First-principles data

Mg2SnGeN4 (Pmn21), Pb-for-Sn substitution (Pb_Sn), 1 in 4 | WC (remark: doubtful: it includes the strain energy of another functional's geometry) | energy of substitution: 1.81 eV
Ta2GeO6 (Cc), In-for-Ge substitution (In_Ge), 1 in 4 | PBEsol (remark: doubtful) | calculated width of the largest electronic gap close to E_F: 0.873 eV
Li2BaCd2Ge2 (R-3m), Ga-for-Ge substitution (Ga_Ge), 1 in 8 | r2SCAN | energy of substitution: 0.53 eV
RbCuCl3 (I4/mmm), (100) surface, 10.2 Å film | LDA (remark: doubtful: it includes the strain energy of another functional's geometry) | surface energy: 0.33 J/m2
NbW3Mo8 (Cmmm), vanadium-for-Mo substitution (next to 6 Mo and 2 Nb), 4.17% V | r2SCAN | lattice parameter a: 4.478 Å | lattice parameter b: 9.474 Å | c-axis lattice parameter: 8.934 Å | mean dopant–neighbour distance over the 8 closest atoms: 2.729 Å | change in average atomic volume: -0.562 %
ScRh4Ga3 (Pmmm), neutral Sc on the Rh site (Sc_Rh) (next to 6 Ga, 6 Rh and 2 Sc), 32-atom cell, from the pure elements | HSE06 (remark: doubtful: it includes the strain energy of another functional's geometry) | defect formation energy: 1.94 eV
Mg2ScCu9 (C2/m), neutral Cu-on-Mg antisite, 36-atom cell | PBEsol | near-Fermi-level density of states (DOS, window half-width ≈ 0.4 eV): 0.465 states/eV per atom
In5P3As2 (R-3m), (11-20)-oriented surface, 3.9 Å film | BEEF-vdW (remark: doubtful: it includes the strain energy of another functional's geometry) | surface energy: 0.46 J/m2
Hg2Zn2S3Se (Pm) | r²SCAN+SOC | calculated width of the largest electronic gap close to E_F: 0.673 eV | calculated HOMO-LUMO gap: 0.673 eV
Mg3ZnSe4 (P-43m) | PBEsol | Hill shear modulus: 17.22 GPa | Young's modulus (Voigt–Reuss–Hill average): 46.47 GPa | c11: 64.76 GPa | c12: 44.51 GPa
KLiHgF6 (P312) | PBEsol | near-Fermi-level density of states (DOS, window half-width ≈ 0.2 eV): 1.131 states/eV per atom
TiMn2Pt3 (Cmmm) | r²SCAN+SOC (remark: not the ground state; doubtful) | net magnetization: 1.28 μ_B/atom
KFeMo2O8 (P-3m1), (10-10)-oriented surface, 14.8 Å film | vdW-DF2 | net magnetization: 0.19 μ_B/atom
W10GeSi5 (C2), Ga substituting for Si (next to 2 Ge and 8 W), 1 in 10 | r2SCAN | lattice parameter a: 10.88 Å | lattice parameter b: 9.682 Å | c-axis lattice parameter: 4.954 Å | mean dopant–neighbour distance over the 10 closest atoms: 2.621 Å | change in average atomic volume: 0.540 %
Cs2ZnS2 (Ibam), Ba substituting for Cs, 1 in 12 | r2SCAN (remark: doubtful: the run may have ended in a false, metastable or unconverged electronic or spin state) | M_tot per cell: 0.221 μ_B | highest spin magnetic moment among all atomic sites: 0.038 μ_B
HfPd2Au6 (C2/m), (001)-oriented surface, 12.3 Å film | TM | workfunction: 4.79 eV